DFT results

alpha-quartz silica (P3_221), Ir_{i}, charge 0, spin 1/2, about C1 symmetry, nucleus: Si with 4 O at 1.61 to 1.63 Å, 2.67 Å from the atom with the most spin
functional: r2SCAN on HSE06 geometries
remark: the isotropic part lacks core polarization
isotropic hyperfine interaction with the ²⁹Si nucleus: -3.82 MHz
silicon-29 dipolar hyperfine coupling constant (A∥ − A_iso)/2: -0.62 MHz

beta-silicon nitride, Rh_{i}, charge -2, spin 1/2, about C3h symmetry, nucleus: Si with 4 N at 1.77 to 1.85 Å and 1 Rh at 2.47 Å, 2.47 Å from the atom with the most spin, mean of 3 alike
functional: DD-PBE0 on HSE06 geometries
remark: this charge is never the stable one; the isotropic part lacks core polarization
isotropic hyperfine interaction with the ²⁹Si nucleus: -36.5 MHz
silicon-29 dipolar hyperfine coupling constant (A∥ − A_iso)/2: -7.07 MHz

4H-silicon carbide, O_{i}-Mg_{Si}, 4H polytype, charge +1, spin 1/2, on the quasi-cubic site of Si, about C1 symmetry, nucleus: Si with 4 C at 1.86 to 1.90 Å, 1.87 Å from the atom with the most spin
functional: HSE06
remark: the isotropic part lacks core polarization
isotropic hyperfine interaction with the ²⁹Si nucleus: 28.6 MHz
silicon-29 dipolar hyperfine coupling constant (A∥ − A_iso)/2: 0.64 MHz

HfSiO4 (I41/amd), Cu on Hf's site, charge -2, spin 1/2, about C2v symmetry, nucleus: Si with 4 O at 1.61 to 1.64 Å, 3.58 Å from the atom with the most spin, mean of 2 alike
functional: DD-PBE0 on HSE06 geometries
remark: the isotropic part lacks core polarization
isotropic hyperfine interaction with the ²⁹Si nucleus: -6.24 MHz
silicon-29 dipolar hyperfine coupling constant (A∥ − A_iso)/2: -0.92 MHz

sinoite (disilicon dinitride oxide), Mn_{Si}, charge 0, spin 3/2, about C1 symmetry, nucleus: Si with 1 O at 1.62 Å and 3 N at 1.72 to 1.73 Å, 2.97 Å from the atom with the most spin
functional: PBEsol on HSE06 geometries
remark: the isotropic part lacks core polarization
isotropic hyperfine interaction with the ²⁹Si nucleus: -8.93 MHz
silicon-29 dipolar hyperfine coupling constant (A∥ − A_iso)/2: -0.88 MHz

w-aluminum nitride, N_{i}-Si_{Al}, charge +1, spin 1/2, about Cs symmetry, nucleus: Si with 4 N at 1.70 to 1.76 Å, part of the defect, 1.7 Å from the atom with the most spin
functional: r2SCAN on HSE06 geometries
remark: the isotropic part lacks core polarization
isotropic hyperfine interaction with the ²⁹Si nucleus: 21.6 MHz
silicon-29 dipolar hyperfine coupling constant (A∥ − A_iso)/2: 0.86 MHz

diamond cubic silicon (Fd-3m), Li_{i}-Au_{Si}, charge 0, spin 1, about C3v symmetry, nucleus: Si with 3 Si at 2.33 Å and 1 Au at 2.36 Å, 2.36 Å from the atom with the most spin
functional: PBEsol on HSE06 geometries
remark: the ground state is unsure; rough, as it's sensitive to the k-mesh; the isotropic part lacks core polarization
isotropic hyperfine interaction with the ²⁹Si nucleus: 8.89 MHz
silicon-29 dipolar hyperfine coupling constant (A∥ − A_iso)/2: 0.69 MHz

monoclinic hafnium oxide (P2_1/c), Li_{i}-Si_{Hf}, charge 0, spin 1/2, about C1 symmetry, nucleus: Si with 3 O at 1.64 to 1.67 Å and 1 Li at 2.36 Å, part of the defect and with the most spin
functional: r2SCAN on HSE06 geometries
remark: this charge is never the stable one; the isotropic part lacks core polarization
isotropic hyperfine interaction with the ²⁹Si nucleus: -1319 MHz
silicon-29 dipolar hyperfine coupling constant (A∥ − A_iso)/2: -61.9 MHz